DFT results

According to r²SCAN, CrNi2S4 [Imma] has a total magnetic moment per atom of 0.30 μ_B/atom.